germanium grain-boundary diffusion along the CSL Σ5 (310)[001] symmetric tilt boundary in face-centred cubic gold / PBEsol (remark: the same calculation in r2SCAN missed its lab check) / activation energy in the easiest direction minus the bulk's -0.26 eV / activation energy in the easiest direction minus the bulk's, plus the segregation energy -0.81 eV
Fe diffusion along the Σ7 (321)[-111] symmetric tilt grain boundary in fcc Al / RPBE (remark: the same calculation in r2SCAN missed its lab check; metastable, as the host can rebuild around the defect) / activation energy in the easiest direction minus the bulk's -0.64 eV / activation energy in the easiest direction minus the bulk's, plus the segregation energy -1.45 eV